DFT results

trigonal PtS2 (P-3m1, no. 164), (0001) biaxial strain, ε = -1% by PBE+D3(BJ) => E_strained − E_unstrained 2.728 meV/atom, avg. in-plane stress (+ = tension) -2.455 GPa
Zn4Te3S (P-43m), -2.4% biaxial strain in the (001) plane by PET-OMAD-S (machine-learned potential) => E_strained − E_unstrained 6.560 meV/atom, avg. in-plane stress (+ = tension) -1.757 GPa